Computed values

* Hf2NbIn (Cmmm): PBEsol+DMFT long-time d-shell moment in the paramagnet (maximum over sites) 0.165 μ_B, maximum instantaneous local moment of a d shell 1.727 μ_B, mass enhancement factor 1.060
* Fe2CoPd (C2/m): PBEsol+DMFT long-time d-shell moment in the paramagnet (maximum over sites) 2.317 μ_B, maximum instantaneous local moment of a d shell 2.643 μ_B
* Na2FeBr4 (Cmmm): PBEsol+DMFT long-time d-shell moment in the paramagnet (maximum over sites) 3.893 μ_B, maximum instantaneous local moment of a d shell 3.907 μ_B
* SrRhGa (P4/nmm), -0.75% biaxial strain in the (001) plane: PBEsol+DMFT long-time d-shell moment in the paramagnet (maximum over sites) 0.014 μ_B, maximum instantaneous local moment of a d shell 1.114 μ_B, mass enhancement factor 1.030
* Zr6NiGa2 (P-62m), at 4 GPa: PBEsol+DMFT long-time d-shell moment in the paramagnet (maximum over sites) 0.000 μ_B, maximum instantaneous local moment of a d shell 1.066 μ_B, mass enhancement factor 1.011
* TaVMo2 (C2/m): PBEsol+DMFT long-time d-shell moment in the paramagnet (maximum over sites) 0.247 μ_B, maximum instantaneous local moment of a d shell 1.871 μ_B, mass enhancement factor 1.167
* Sr2MnPbTe4 (P2/m), on the lattice of Sr2CaPbTe4: PBEsol+DMFT long-time d-shell moment in the paramagnet (maximum over sites) 4.891 μ_B, maximum instantaneous local moment of a d shell 4.902 μ_B
* Na2MnO2 (P-3m1): PBEsol+DMFT long-time d-shell moment in the paramagnet (maximum over sites) 4.359 μ_B, maximum instantaneous local moment of a d shell 4.430 μ_B
* PdTe2 (palladium ditelluride) (Pnnm): PBEsol+DMFT long-time d-shell moment in the paramagnet (maximum over sites) 0.039 μ_B, maximum instantaneous local moment of a d shell 0.787 μ_B, mass enhancement factor 1.034
* V3MoSi2 (Fmm2): PBEsol+DMFT long-time d-shell moment in the paramagnet (maximum over sites) 0.305 μ_B, maximum instantaneous local moment of a d shell 1.915 μ_B, mass enhancement factor 1.295
* Ti3Bi2 (R-3m): PBEsol+DMFT long-time d-shell moment in the paramagnet (maximum over sites) 0.227 μ_B, maximum instantaneous local moment of a d shell 1.691 μ_B, mass enhancement factor 1.261
* MgMn2Au2Sn (Imm2): PBEsol+DMFT (remark: not the ground state) long-time d-shell moment in the paramagnet (maximum over sites) 3.727 μ_B, maximum instantaneous local moment of a d shell 3.819 μ_B
* Mn2GaSi (P4/mmm), on the lattice of Mn2AlSi: PBEsol+DMFT long-time d-shell moment in the paramagnet (maximum over sites) 1.035 μ_B, maximum instantaneous local moment of a d shell 2.135 μ_B, mass enhancement factor 2.226
* TiHf (Pmma): PBEsol+DMFT long-time d-shell moment in the paramagnet (maximum over sites) 0.140 μ_B, maximum instantaneous local moment of a d shell 1.639 μ_B, mass enhancement factor 1.131
* MnPt3O6 (Cmmm): PBEsol+DMFT (remark: not the ground state) long-time d-shell moment in the paramagnet (maximum over sites) 4.855 μ_B, maximum instantaneous local moment of a d shell 4.870 μ_B
* GdCuMnGe2 (I-4m2), -2.4% biaxial strain in the (100) plane: PBEsol+DMFT long-time d-shell moment in the paramagnet (maximum over sites) 2.823 μ_B, maximum instantaneous local moment of a d shell 3.133 μ_B
* Li2Nb2Se3S (P3m1): PBEsol+DMFT long-time d-shell moment in the paramagnet (maximum over sites) 0.058 μ_B, maximum instantaneous local moment of a d shell 1.684 μ_B
* Tl2MnSnSe4 (I-42m): PBEsol+DMFT long-time d-shell moment in the paramagnet (maximum over sites) 4.799 μ_B, maximum instantaneous local moment of a d shell 4.820 μ_B
* MoZnAl2 (I4/mmm): PBEsol+DMFT long-time d-shell moment in the paramagnet (maximum over sites) 0.000 μ_B, maximum instantaneous local moment of a d shell 1.684 μ_B, mass enhancement factor 1.085
* Zr2Mo3Ir (R-3m): PBEsol+DMFT long-time d-shell moment in the paramagnet (maximum over sites) 0.057 μ_B, maximum instantaneous local moment of a d shell 1.768 μ_B, mass enhancement factor 1.065
* Hf2TiSiC4 (P3m1): PBEsol+DMFT long-time d-shell moment in the paramagnet (maximum over sites) 0.000 μ_B, maximum instantaneous local moment of a d shell 1.463 μ_B
* YCoC (P4_2/mmc): PBEsol+DMFT long-time d-shell moment in the paramagnet (maximum over sites) 0.687 μ_B, maximum instantaneous local moment of a d shell 1.547 μ_B, mass enhancement factor 2.361
* TiAu4 (I4/m): PBEsol+DMFT long-time d-shell moment in the paramagnet (maximum over sites) 0.345 μ_B, maximum instantaneous local moment of a d shell 1.687 μ_B, mass enhancement factor 1.293
* wolframite-type indium vanadate (P2/c): PBEsol+DMFT long-time d-shell moment in the paramagnet (maximum over sites) 0.065 μ_B, maximum instantaneous local moment of a d shell 1.453 μ_B
* Na3VS2Se2 (Fmm2): PBEsol+DMFT long-time d-shell moment in the paramagnet (maximum over sites) 0.000 μ_B, maximum instantaneous local moment of a d shell 1.703 μ_B
* Co7Al (Fm-3m), +1.5% uniaxial strain along [001], other dimensions held: PBEsol+DMFT long-time d-shell moment in the paramagnet (maximum over sites) 0.784 μ_B, maximum instantaneous local moment of a d shell 1.661 μ_B, mass enhancement factor 2.151